Calculated properties

## Pb1 Pt1 (space group P63/mmc), (10-10) slab, 15.2 Å thick film
LDA results
remark: doubtful: it includes the strain energy of another functional's geometry
specific surface energy: 0.9 J/m^2

## O4 V1 W1 (space group Cmmm), (010) slab, 6.7 Å thick film
LDA results
specific surface energy: 1.1 J/m^2

## Ag1 Au5 (space group C2/m), (100) slab, 14.3 Å thick film
EAM (force field) results
specific surface energy: 1.0 J/m^2

## Mn1 Nb1 (space group R-3m), (10-10) slab, 3.5 Å thick film
GGA-PBE results
remark: doubtful
specific surface energy: 2.0 J/m^2

## iron pyrite (FeS2), (001) slab, 7.9 Å thick film
LDA results
remark: doubtful
specific surface energy: 1.6 J/m^2

## Sc3AlN4 (space group R-3m), (11-20) surface, 7.8 Å film
PET-OMat-S (machine-learned potential) results
specific surface energy: 2.6 J/m^2

## Ga1 N3 Sc2 (space group I4/mmm), (001) slab, 19.7 Å thick film
BLYP results
remark: doubtful: it includes the strain energy of another functional's geometry
specific surface energy: 0.6 J/m^2

## bcc Fe, (111) slab, 12.1 Å thick film
MACE-MPA-0 (machine-learned potential) results
specific surface energy: 2.7 J/m^2
expt.: Fe (Im-3m): mean surface energy = 1.95 J/m² (in ultra high vacuum or helium)

## S1 Si1 Zr1 (space group P4/nmm), (100) slab, 8.8 Å thick film
PET-OMAD-S (machine-learned potential) results
specific surface energy: 1.8 J/m^2

## Al1 As1 B2 Sb2 (space group P3m1), (11-20) slab, 3.8 Å thick film
GGA-PBE results
remark: doubtful: it includes the strain energy of another functional's geometry
specific surface energy: 0.7 J/m^2

## Ca3 Cl2 Cu2 O4 (space group I4/mmm), (101) slab, 3.8 Å thick film
GGA-PBE results
specific surface energy: 0.7 J/m^2

## Bi1 Pd1 (space group P63/mmc), (11-20) slab, 10.7 Å thick film
PET-MAD-S 1.6 (machine-learned potential) results
specific surface energy: 0.8 J/m^2

## CsCl-type RuAl, (110) slab, 10.5 Å thick film
LDA results
specific surface energy: 2.6 J/m^2

## Li2NbBiO6 (space group R-3), (11-20) surface, 10.5 Å film
SevenNet-l3i5 (machine-learned potential) results
specific surface energy: 0.8 J/m^2

## Lu1 N3 Sc2 (space group P-3m1), (10-10) slab, 11.2 Å thick film
GGA-PBE results
remark: doubtful: it includes the strain energy of another functional's geometry
specific surface energy: 3.2 J/m^2

## ordered Ba0.5Sr0.5Zr0.5Ti0.5O3 (space group I-4), (100) slab, 11.4 Å thick film
GGA-PBEsol results
specific surface energy: 1.1 J/m^2

## B1 P1 Ta2 (space group R-3m), (11-20) slab, 10.0 Å thick film
SevenNet-l3i5 (machine-learned potential) results
specific surface energy: 2.0 J/m^2

## Ca1 Mg1 Te2 (space group P3m1), (11-20) slab, 4.7 Å thick film
GGA-PBEsol results
specific surface energy: 0.2 J/m^2

## C54-TiSi2, (001) slab, 10.7 Å thick film
PET-MAD-S 1.6 (machine-learned potential) results
specific surface energy: 2.0 J/m^2

## ordered Si1.5Ge0.5C (space group Imm2), (100) slab, 8.0 Å thick film
r²SCAN results
remark: doubtful: it includes the strain energy of another functional's geometry
specific surface energy: 1.5 J/m^2

## Co1 Cu1 (space group P-6m2), (11-20) slab, 3.7 Å thick film
GGA-PBE results
specific surface energy: 1.9 J/m^2

## Be1 Se2 Zn1 (space group P3m1), (11-20) slab, 5.8 Å thick film
PET-OMat-S (machine-learned potential) results
specific surface energy: 0.3 J/m^2

## ZrTiN2 (space group R-3m), (11-20) surface, 4.6 Å film
CHGNet 0.3.0 (machine-learned potential) results
specific surface energy: 1.5 J/m^2

## baddeleyite-type HfO2, (001) slab, 7.9 Å thick film
GGA-PBE results
specific surface energy: 1.3 J/m^2